Computed values

Zr2TiO6 (P21/c) | DD-RSH-CAM with spin-orbit coupling | offset of the lowest direct gap above the band gap calculated with DD-RSH-CAM: 0.06 eV
triclinic Nb2Se9 (P-1, no. 2) | DD-RSH-CAM with spin-orbit coupling | offset of the lowest direct gap above the band gap calculated with DD-RSH-CAM: 0.05 eV
X2-Y2SiO5 (C2/c) | DD-RSH-CAM with spin-orbit coupling | offset of the lowest direct gap above the band gap calculated with DD-RSH-CAM: 0.00 eV
Sr2SeBr2 (P-3m1) | DD-RSH-CAM with spin-orbit coupling | offset of the lowest direct gap above the band gap calculated with DD-RSH-CAM: 0.40 eV
spinel CdIn2S4 | DD-RSH-CAM with spin-orbit coupling | offset of the lowest direct gap above the band gap calculated with DD-RSH-CAM: 0.10 eV
ThGeO4 (I41/a) | DD-RSH-CAM with spin-orbit coupling | offset of the lowest direct gap above the band gap calculated with DD-RSH-CAM: 0.00 eV
monoclinic SbAsO4 (P2_1/m, no. 11) | DD-RSH-CAM with spin-orbit coupling | offset of the lowest direct gap above the band gap calculated with DD-RSH-CAM: 0.25 eV
Bi2In4S9 (P21/m) | DD-RSH-CAM with spin-orbit coupling | offset of the lowest direct gap above the band gap calculated with DD-RSH-CAM: 0.06 eV
trigonal La3Zn3Ge2SbO14 (P321, no. 150) | DD-RSH-CAM with spin-orbit coupling | offset of the lowest direct gap above the band gap calculated with DD-RSH-CAM: 0.05 eV
orthorhombic TlBF4 (Pnma, no. 62) | DD-RSH-CAM with spin-orbit coupling | offset of the lowest direct gap above the band gap calculated with DD-RSH-CAM: 0.03 eV
triclinic Bi3SbO7 (P-1, no. 2) | DD-RSH-CAM with spin-orbit coupling | offset of the lowest direct gap above the band gap calculated with DD-RSH-CAM: 0.07 eV
monoclinic ScMoO4 (C2/m, no. 12) | DD-RSH-CAM with spin-orbit coupling | offset of the lowest direct gap above the band gap calculated with DD-RSH-CAM: 0.19 eV